DFT results

Q: What does PBE give for CsBaSb4 (Pm, #6)?
A: The cell parameter a is 5.484 Å, the lattice parameter b is 4.316 Å and the c lattice constant is 10.60 Å.

Task: estimate the LDA result for the (10-10) surface of IrPd3 (P-3m1) (9.4 Å film).
Answer: mean nearest-neighbour distance 2.643 Å, distance between the top and bottom atomic planes of the slab 8.360 Å and minimum nearest-neighbour distance 2.598 Å

Q: What does HSE03 give for CdHg5S6 (Pm, #6)?
A: The computed energy band gap is 0.40 eV.

Task: estimate the PBEsol result for neutral v_Si in hexagonal diamond silicon (36-atom supercell, referenced to the pure elements).
Answer: energy of formation 3.28 eV
In the lab, Si (Fd-3m) shows a vacancy formation energy of 3.6 eV (error 0.5 eV).